Simulation summary

According to optB88-vdW//rev-vdW-DF2, the reaction CH3OH* → CH3* + OH* on Rh(111) precovered with 2.5 Me-amd per nm² (1.57 nm² cell, Me-amd: N,N'-dimethylacetamidinate) (remark: not checked against measurements) has a reaction energy (each species adsorbed separately) of 0.02 eV.

At the rev-vdW-DF2 level, CH3CH* + O* -> CH2CH* + OH* on Ir (100) (remark: not checked against measurements) shows a reaction energy (each species adsorbed separately) of -0.53 eV.